WC run on PdPtNi6 in P-6m2, spins alternating (0001) planes (remark: doubtful: the run may have ended in a false, metastable or unconverged electronic or spin state) finished: net magnetic moment μ = 0.00 μ_B/atom
PET-OMat-S (machine-learned potential) run on WAl2OF5 in I4mm finished: lowest zone-center optical phonon frequency (negative if imaginary) = -126.5 cm-1
TM run on Mg₄Cd₂STe₅ in P3m1 (remark: doubtful: it includes the strain energy of another functional's geometry) finished: E_form = -0.70 eV/atom
PET-OMat-S (machine-learned potential) run on In₂B₂PSb₃ in P4̄m2 finished: cell volume per atom = 24.3 A^3/atom